{"formula": "Al2AgLiSe3Te", "sg": "P1, no. 1", "xc": "DFT (PBEsol)", "calculated band gap E_g [eV]": 1.87}
{"formula": "ZnIrSr", "sg": "P-6m2, no. 187", "xc": "DFT (r2SCAN)", "crystal density [g/cc]": 8.354, "avg. NN distance r_NN [Å]": 2.735, "lattice constant a [Å]": 4.258, "unit-cell parameter c [Å]": 4.370, "average of the 3 shortest interatomic distances from the Ir site [Å]": 2.458}
{"formula": "MgCsRbBr3Cl", "sg": "Imm2, no. 44", "xc": "vdW-DF2", "ΔE_f [eV/atom]": -2.19}
{"formula": "Bi3SbO8", "sg": "P-1, no. 2", "xc": "PBEsol+D3", "remark": "doubtful: it includes the strain energy of another functional's geometry", "mixing enthalpy with respect to C2/c BiO2 and C2/c SbO2 [meV per atom]": -97.74}